Si(110), with one H on each top Si atom, etch step (*Si)(*SiH)2SiH + HCl(g) → (*Si)(*SiH)SiHCl + *SiH2 (HCl breaking the Si-Si chain bond), 1.25 nm² cell
functional: r²SCAN+rVV10
remark: not checked against measurements
ΔE_ads prior to reaction (< 0 when bound): -0.14 eV
reaction energy ΔE_r (product relative to isolated reactants): 0.13 eV

α-cristobalite SiO2(101) with 4.9 single silanols per nm², reaction O-SiH2I* + NH3 → O-SiH2(NH2)* + HI (co-reactant's ligand exchange; following O-H* + SiH2I2 → O-SiH2I* + HI; the grafted Si is bonded to one O of the surface), 1.63 nm² cell
functional: ωB97M-V//r²SCAN+rVV10
remark: not checked against measurements
adsorption energy of the reactant before it reacts (negative values mean binding): -0.65 eV
reaction energy from separated reactants to separated products: 0.04 eV
reaction energy excluding product desorption (separated reactants to adsorbed products): -0.21 eV
desorption energy of the gaseous product: 0.25 eV